monoclinic Rb2Te5 (C2/m, monoclinic), (0 0 1) slab, 15.3 Å thin film by LDA → calculated smallest direct gap 0.273 eV
monoclinic RhAsP (P21/c, monoclinic), (1 0 0) slab, 10.9 Å thin film by SCAN+rVV10 (remark: doubtful: the gap is so narrow that the bands may be crossed or inverted) → calculated smallest direct gap 0.228 eV
Na4BaAs2 (R-3m) by HSEsol → calculated smallest direct gap 1.150 eV, hole mass (harmonic mean over directions) 0.600 m_e
tetragonal LiAgMoO4 (I-4, tetragonal), (1 0 0) slab, 5.0 Å thin film by HSEsol → calculated smallest direct gap 4.648 eV
orthorhombic Cs2PdS2 (Cmc21, orthorhombic) by HSE06 → calculated smallest direct gap 2.525 eV
SnF3 (Fm-3m), (001) surface, 4.3 Å film by HSE06 → calculated smallest direct gap 4.683 eV
Pb3SeTe2 (P4/nmm), (001) surface, 18.8 Å film by HSE06 → calculated smallest direct gap 1.161 eV
Ge5S2Se2Te (Cm), (010) surface, 7.8 Å film by HSE06 → calculated smallest direct gap 1.338 eV
orthorhombic ScAgTe2O8 (Cmmm, orthorhombic) by HSE03 → calculated smallest direct gap 0.608 eV
trigonal SrNiTeO6 (P312, trigonal) by HISS → calculated smallest direct gap 4.079 eV
trigonal FeC6Sn2N6 (P-3, trigonal), freestanding sheet, 1L by TM (remark: doubtful: the result may have an error that comes from the set-up or the analysis) → calculated smallest direct gap 3.332 eV
tolovkite (IrSbS) (P213), (001) surface, 6.0 Å film by HSE06 → calculated smallest direct gap 1.004 eV
K2NiF4-type Ba2SnO4, (1 0 0) slab, 6.2 Å thin film by PBEsol → calculated smallest direct gap 1.976 eV
orthorhombic MgHg2Te3 (Cmc21, orthorhombic) by PBEsol → calculated smallest direct gap 0.311 eV
rhombohedral Sc6TeO12 (R-3, rhombohedral), (10-11) slab, 11.8 Å thin film by HSE06 → calculated smallest direct gap 4.765 eV
monoclinic Pb3SnSSe3 (Cm, monoclinic) by HSE12+SOC → calculated smallest direct gap 0.482 eV